[GGA-PBEsol] wurtzite GaN co-doped with Zn (8.33% of cation sites) and Hf (8.33% of cation sites), (0001) thin film under +2% biaxial strain, one quasirandom Ga40Zn4Hf4N48 supercell (remark: the same calculation in r2SCAN+rVV10 missed its lab check): basal-plane high-frequency permittivity ε∞,11, 3 ∥ c = 6.35, optical dielectric constant along the c-axis = 6.52
[LDA] wurtzite AlN with Mg on 25% of the cation sites and Hf on 25% of the cation sites, with the dopants filling whole columns along c, stress-free, Al24Mg12Hf12N48 cell (remark: the same calculation in r2SCAN+rVV10 missed its lab check): basal-plane high-frequency permittivity ε∞,11, 3 ∥ c = 5.31, optical dielectric constant along the c-axis = 5.73
[r2SCAN+rVV10] wurtzite GaN co-doped with Zn (8.33% of cation sites) and Zr (8.33% of cation sites), (0001) thin film under +2% biaxial strain, one quasirandom Ga40Zn4Zr4N48 supercell (remark: this method missed its lab check): basal-plane high-frequency permittivity ε∞,11, 3 ∥ c = 5.90, optical dielectric constant along the c-axis = 6.00
[r²SCAN] wurtzite Zn0.67Mg0.33O:La with 4.17% cation-site substitution and 2.08% of cation sites vacant for charge compensation, 0 GPa, Zn29Mg16La2O48 quasirandom supercell, single configuration (remark: the same calculation in r2SCAN+rVV10 missed its lab check): basal-plane high-frequency permittivity ε∞,11, 3 ∥ c = 3.63, optical dielectric constant along the c-axis = 3.70
[r²SCAN] wurtzite Al0.67Sc0.33N co-doped with Ca (8.33% of cation sites) and Ti (8.33% of cation sites), 0 GPa, Al24Sc16Ti4Ca4N48 quasirandom supercell, single configuration (remark: the same calculation in r2SCAN+rVV10 missed its lab check): basal-plane high-frequency permittivity ε∞,11, 3 ∥ c = 5.40, optical dielectric constant along the c-axis = 5.68
[LDA] wurtzite ZnO with Ge on 2.08% of the cation sites and compensating vacancies on 2.08% of the cation sites, stress-free, one quasi-random Zn46GeO48 cell (remark: the same calculation in r2SCAN+rVV10 missed its lab check): basal-plane high-frequency permittivity ε∞,11, 3 ∥ c = 5.02, optical dielectric constant along the c-axis = 5.10